Computed values

polar orthorhombic (Pca21) ZrO2 with Gd on 18.8% of the cation sites and compensating vacancies on 4.69% of the O sites (zero stress, single Zr26Gd6O61 SQS, homogeneous polarization switching via the tetragonal phase) was studied in r²SCAN+rVV10 (remark: not checked against measurements; the polar phase is strongly distorted; a more distorted form of the stress-free polar phase is lower; the tetragonal structure is distorted; the reversed state isn't stable), where its E_b to reach the tetragonal phase equals 5.0 meV per formula unit.
The reaction MoO2Br2 → MoO2Br* + Br* on bare Cu(111) (0.88 nm² cell, gas at 10 Pa) was studied in transition-state theory on rev-vdW-DF2//r²SCAN+rVV10 (remark: this method missed its lab check on sticking probabilities; a structure isn't fully relaxed; an unconfirmed saddle; the product can fall back, so it assumes a further step that takes 1 s; with estimated vibrations), where its common logarithm of the net per-site reaction rate in s⁻¹ at 150 °C, competition from other reactions ignored equals 3.8, its common logarithm of the net per-site reaction rate in s⁻¹ at 250 °C, competition from other reactions ignored equals 0.8, its common logarithm of the net per-site reaction rate in s⁻¹ at 350 °C, competition from other reactions ignored equals -1.4 and its common logarithm of the net per-site reaction rate in s⁻¹ at 450 °C, competition from other reactions ignored equals -2.9.
the reaction CNH* → NH* + C* on Rh(111) was studied in RPBE//rev-vdW-DF2, where its forward activation barrier from the adsorbed reactant equals 1.73 eV.
the reaction CClBr(g) → CCl(g) + Br(g) was studied in CCSD(T)//ωB97X-D3(BJ) (remark: not checked against measurements), where its bond dissociation energy (BDE) at 0 K equals 2.58 eV.
cleavage of free ScCl3(NH3)⁺ into ScCl2(NH3) and Cl with the charge retained on the Cl fragment was studied in ωB97M-V//ωB97X-D3(BJ) (remark: not checked against measurements), where its dissociation energy D_0 equals 8.02 eV.
The reaction Hf(NMe2)4 → Hf(NMe2)3* + NMe2* (dissociative adsorption) on bare surface of amorphous HfO2 (simulation box cross-sectional area: 1.19 nm2) was studied in rev-vdW-DF2//r²SCAN+rVV10 (remark: not checked against measurements; one patch of a glass that a learned potential made), where its energy of reaction from isolated reactants to product equals -2.65 eV and its reaction energy (from the separated reactants to the product, at the best site found) equals -3.88 eV.
The reaction Hf(NEtMe)4 → Hf(NEtMe)3* + NEtMe* (Hf(NEtMe)4 = tetrakis(ethylmethylamido)hafnium) at a full inhibitor layer of trimethoxy(propyl)silane (bound by Si(nPr)(OMe)3 → SiC6H15O3* + ½ H2; 1.9 per nm²) on clean Ru(0001) (1.57 nm² slab cell, gas phase at 10 Pa) was studied in transition-state theory on rev-vdW-DF2//r²SCAN+rVV10 (remark: not checked against measurements; the inhibitors move aside, over an unknown barrier; with estimated vibrations), where its common logarithm of the net per-site reaction rate in s⁻¹ at 150 °C, competition from other reactions ignored equals -29.7, its common logarithm of the net per-site reaction rate in s⁻¹ at 250 °C, competition from other reactions ignored equals -25.4 and its common logarithm of the net per-site reaction rate in s⁻¹ at 350 °C, competition from other reactions ignored equals -22.4.
Within RPBE on r²SCAN geometries, germanium on the molybdenum sublattice at the γ_us configuration for (112) slip by 1/2[11-1] in cubic molybdenum in #229 (remark: not checked against measurements) is found to have a segregation energy at the site closest to the fault plane (negative = bound) of -0.796 eV.